Calculated properties

crystal & case & functional & remark & result \\
\hline
amorphous Ga-Zn mixed oxide with a molar Ga-to-Zn ratio of 5:1 & O atom (bonded to 3 Ga; 3.26 Å from the defect) at an O vacancy holding one H (charge -1; as H on metal; the missing O was bonded to 3 Ga; nearest metals Ga at 1.6 Å, Ga at 1.8 Å, Ga at 2.1 Å, Ga at 3.4 Å and Ga at 3.4 Å) & r²SCAN & such values missed their lab check; a learned potential made the glass; metals trap two of the electrons, and in HSE06 such forms are almost never as stable as charge +1 & ¹⁷O QCC (C_Q) 5.81 MHz; η (EFG) 0.28 \\
amorphous SiO2 with 4.1 OH per nm² & reaction O-H* + RuO4 → O-RuO3(OH)* at a full inhibitor layer of butyltrihydroxysilane (bound by Si(nBu)(OH)3 + H* → SiC4H11O2* + H2O; 2.8 per nm²), 1.45 nm² cell, gas at 10 Pa & transition-state theory on r2SCAN+rVV10 & not checked against measurements; one patch of a glass that a learned potential made; the slab has a lower form; with estimated vibrations & log10 of the pre-exponential factor for the reaction from the adsorbed state in s⁻¹ at 250 °C 11.2; log10(k/s⁻¹) from the adsorbed state at 250 °C -1.4 \\
adsorbed SiI3N(C(CH3)(NCH3))(CH3) on the Ni/Si-terminated (111) surface of NiSi & - & rev-vdW-DF2 & this method missed its lab check on binding energies; a lower, chelated state may have been missed; some starts fell apart, so it may be short-lived & harmonic Gibbs free energy of adsorption at 10 Pa and 200 °C 0.45 eV; harmonic Gibbs free energy of adsorption at 10 Pa and 300 °C 0.80 eV; harmonic Gibbs free energy of adsorption at 10 Pa and 400 °C 1.14 eV \\
ClF3 on the bare AlN(10-10) surface & coverage 1.08 per nm², reacted: split into Cl (on N) and 3 × F (on Al), 3 Cl-F bonds opened & ωB97M-V//r2SCAN+rVV10 & not checked against measurements & reactive adsorption energy from the gas (negative if exothermic) -11.29 eV \\
amorphous In-Ga oxide (In:Ga = 1:5) & Ga atom (bonded to 4 O at 1.80 to 1.88 Å) (the lower in coupling of 2 such), defect-free, quenched sample 1 & r²SCAN & such values missed their lab check; a learned potential made the glass & quadrupole interaction constant C_Q of the ⁷¹Ga nucleus -16.5 MHz; η (EFG) 0.86 \\
clean Ru(0001) surface versus an a-HfO2 surface with 6.7 OH groups per nm² & initial uptake of tetrakis(tert-butoxo)hafnium after the inhibitor 3-hexyne (100 Pa; a full layer wherever it stays), under 10 Pa of precursor & transition-state theory on rev-vdW-DF2//r2SCAN+rVV10 (no better than guessing on published processes) & this method missed its lab check on sticking probabilities; first steps on ideal surfaces, not a film's selectivity; one patch of a glass that a learned potential made; this approach missed its lab check on selectivity; uptake on Ru(0001) is rough & log10 of the uptake selectivity for Ru(0001) over HfO2 (ratio of rates) at 150 °C -27.9; log10 of the uptake selectivity for Ru(0001) over HfO2 (ratio of rates) at 250 °C -24.4; log10 of the uptake selectivity for Ru(0001) over HfO2 (ratio of rates) at 350 °C -21.7 \\
the gas-phase ligand exchange ReF6 + Si2H6 → ReHF5 + SiH3SiH2F & - & transition-state theory with Eckart tunneling on ωB97M-V//ωB97X-D3(BJ) & not checked against measurements; strong spin-orbit coupling is left out & log10(k∞/k_coll) at 100 °C -15.5; log10(k∞/k_coll) at 200 °C -13.3; log10(k∞/k_coll) at 300 °C -11.8; log10(k∞/k_coll) at 400 °C -10.8 \\
SrF2 (111) & reaction Sr* + F* + Zn(C2H5)2(g) → Sr(C2H5)* + ZnF(C2H5)(g) at a top Sr atom (originally bonded to 7 F), in-plane supercell area: 1.29 nm2 & HSE06-D3(BJ)//r2SCAN+rVV10 & not checked against measurements & reaction energy of the ligand's uptake 1.94 eV \\